First-principles data

Compound	Symmetry	Theory	Remark	Formation enthalpy [eV/atom]	expt.
Hf₂TiVSi₈	Cm	PBEsol	-	-0.56	-
InGa₂Sb₃	I-4m2	PBEsol	-	-0.08	-
Hf₄Zr₆AlVN₁₂	C2	SevenNet-0 (machine-learned potential)	-	-1.57	-
2H-SiC	P63mc	optB88-vdW	doubtful: it includes the strain energy of another functional's geometry	-0.27	SiC (phase not stated): formation enthalpy -65.3 kJ/mol (298 K)
GaHg	P2₁3	PBEsol	doubtful: it includes the strain energy of another functional's geometry	0.08	-
Mg₃Zn₂Cd₃S₈	Pm	LDA	-	-1.03	-
Mg3Zn2O5	C2/m	LDA	doubtful: it includes the strain energy of another functional's geometry	-2.60	-
ZrSiC₂	R3m	PBE	-	0.00	-
LiAgS	I4/mmm	SevenNet-0 (machine-learned potential)	-	-0.69	-
BaSrHfSnO6	P2/m	r2SCAN	-	-3.13	-
Ga₂NP	P3m1	PBEsol	-	-0.24	-
ordered SnS₁.₂₅Se₀.₇₅	Cm	SCAN	doubtful: it includes the strain energy of another functional's geometry	-0.42	-
BaSr₂Ti₃O₉	P3m1	PBEsol	-	-3.24	-
ordered Ga₀.₈Al₀.₂P	R3m	LDA	doubtful: it includes the strain energy of another functional's geometry	-0.44	-
Be₃CdS₃Se	R3m	PET-OMat-S (machine-learned potential)	-	-0.78	-
Zn₃PbSn₂As₂P₄	I2₁2₁2₁	PBEsol	doubtful: it includes the strain energy of another functional's geometry	-0.07	-
Sc₂Si₃N₄O₃	P-42₁m	MACE-MPA-0 (machine-learned potential)	-	-2.04	-
Ga4AlP2As3	R3m	r2SCAN	doubtful: it includes the strain energy of another functional's geometry	-0.51	-
GeSc2Se2Te2	Imm2	PBEsol	-	-0.99	-
Si3C2Ge	C2	PBE	doubtful: it includes the strain energy of another functional's geometry	0.13	-
BaSr₃Si₄N₈	Cm	PBEsol	-	-1.31	-
GeSnSi₂O₈	P3	MACE-MPA-0+D3(BJ) (machine-learned potential)	-	-2.28	-
CdI2-type hafnium diselenide	-	PBE+D3(BJ)	-	-1.33	-
YSc₄N₅	Immm	SevenNet-l3i5+D3(BJ) (machine-learned potential)	-	-2.03	-